We ran HSEsol on Ti2InZn in P4/mmm and found that its electronic DOS in a window of about ±0.2 eV centered on the Fermi energy is 0.827 states/eV per atom and its average Fermi velocity is 2.975 10⁵ m/s.